## isolated Cu adatom on 1 ML pseudomorphic Pd/Cu(100)
PBEsol results
remark: not checked against measurements; the adatom is partly embedded, or the surface buckles under it; the added element's arrangement is assumed
lowest hopping diffusion barrier: 0.640 eV